First-principles data

We ran detailed balance with unit sticking on optB88-vdW//rev-vdW-DF2 on cyclic C(CHCH3)CHCHCHCH adsorbed on the Rh(111) surface (remark: the same calculation in rev-vdW-DF2 missed its lab check on binding energies) and found that its log10 of the rate constant for desorption in s⁻¹ at 200 °C is -17.7, its log10 of the rate constant for desorption in s⁻¹ at 300 °C is -11.3 and its log10 of the rate constant for desorption in s⁻¹ at 400 °C is -6.8. We ran PBEsol + Landauer transport on the bcc Mo Σ13(431)[-111] symmetric tilt GB with S solute (interstitial, 0.99 solute atoms per nm²) (remark: the same calculation in r2SCAN missed its lab check on pure metals' clean boundaries; may not be converged) and found that its solute-induced increase in specific grain boundary resistance is 0.051 fΩ m², its areal resistance is 0.821 fΩ m², its average probability of electron reflection is 50.2 % and its specific Landauer conductance (per unit area) is 0.6116 ×10¹⁵ S/m². We ran HSE06 on r2SCAN geometries on an O atom (bonded to 1 In, 1 Ga and 1 Zn; 3.28 Å from the defect) at interstitial H (charge -1; as H on metal; nearest metals In at 1.7 Å, In at 3.0 Å, Ga at 3.2 Å, In at 3.3 Å and Zn at 3.6 Å) in low-density amorphous structure of InGaZnO4 at 4.75 grams per cubic centimetre (remark: such values missed their lab check; a learned potential made the glass; usually not the lowest form at this charge) and found that its NQCC C_Q for ¹⁷O is 5.67 MHz. We ran transition-state theory on r2SCAN+rVV10 on the reaction MoOF4 → MoOF3* + F* at a full inhibitor layer of bis(dimethylamino)dimethylsilane (bound by SiMe2(NMe2)2 + H* → SiC4H12N* + C2H7N; 2.1 per nm²) on amorphous SiO2 with 4.1 OH/nm² (1.45 nm² cell, gas at 10 Pa) (remark: not checked against measurements; a product has no bond to the surface, and might desorb; from a constrained structure, not a true saddle; one patch of a glass that a learned potential made; the product can fall back, so it assumes a further step that takes 1 s; the slab has a lower form; with estimated vibrations) and found that its log10 of the net rate per site in s⁻¹ at 250 °C, ignoring competing reactions is -7.0, its log10 of the net rate per site in s⁻¹ at 400 °C, ignoring competing reactions is -8.3 and its log10 of the net rate per site in s⁻¹ at 550 °C, ignoring competing reactions is -9.3. When gaseous Ga(NEt2)2 (name: bis(diethylamido)gallium) is calculated with binary-encounter-Bethe (BEB) theory on Hartree-Fock orbitals with an ωB97M-V threshold (remark: not checked against measurements), the total electron impact ionisation cross-section at 50 eV is 26.9 Å², the total electron impact ionisation cross-section at 70 eV is 28.6 Å², the total electron impact ionisation cross-section at 100 eV is 28.0 Å², the total electron impact ionisation cross-section at 200 eV is 22.5 Å², the total electron impact ionisation cross-section at 500 eV is 13.4 Å² and the total electron impact ionisation cross-section at 1000 eV is 8.21 Å². When gaseous NbF is calculated with ωB97M-V//PBE0-D3(BJ), the multiplicity (2S + 1) of the ground state is 5. We ran r²SCAN on wolfram (No. 229) (in uniaxial strain normal to (100), lateral lattice held) (remark: past the first instability in r2SCAN) and found that its true stress at 18% tensile strain is 51.2 GPa, its true stress at 21% tensile strain is 53.9 GPa, its true stress at 24% tensile strain is 55.8 GPa, its true stress at 27% tensile strain is 57.1 GPa, its true stress at 30% tensile strain is 57.3 GPa and its true stress at 33% tensile strain is 56.6 GPa. We ran LC-ωPBE-D3(BJ)/SMD//B3LYP-D4 on the aqueous cleavage of the Si-Si bond of Si(SiH3)2(OH)-SiH3 (a cluster model of silicon) by HF2⁻ (3 further explicit waters, etchant at 1 mol/L, associative path) (remark: this method missed its lab check; the change with temperature is unreliable; rough, as its top isn't a saddle) and found that its decadic logarithm of the Eyring–Polanyi rate per bond in s⁻¹ at 80 °C with etchant at 1 mol dm⁻³ is -3.1.